Simulation summary

crystal  space group  system  method  result
WC-type ZrTe  -  Te(3d5/2) photoemission peak  HSE06  Fermi-referenced E_B 570.73 eV
YSiTe3  P-31m, trigonal  300 K  r²SCAN+rVV10  phonon frequency at which cumulative κ_lat reaches 50% of the total 32 1/cm; phonon frequency at which cumulative κ_lat reaches 90% of the total 66 1/cm